Computed values

[r²SCAN] KMnTe2 in I-4m2, (112) surface: γ_surf = 0.21 J m⁻²
[r²SCAN] CdTeSe in #198, (100) face: γ_surf = 0.22 J m⁻²
[r²SCAN] ZnGaAlGeN4 in #82, (103) face: γ_surf = 2.54 J m⁻²
[r²SCAN] CaFe2Co2 in #139, (103) face: γ_surf = 1.52 J m⁻²
[r²SCAN+rVV10] Pb12Bi2Se15 in I4/m, (110) surface: γ_surf = 0.44 J m⁻²
[r²SCAN] TaNiIr in #62, (012) face, non-spin-polarized: γ_surf = 2.62 J m⁻²
[r²SCAN+rVV10] Zr2Co2SnTe in #160, (01-12) face, non-spin-polarized (remark: may be polar): γ_surf = 1.94 J m⁻²
[r²SCAN] CmO2 in Fm-3m, (331) surface: γ_surf = 1.10 J m⁻²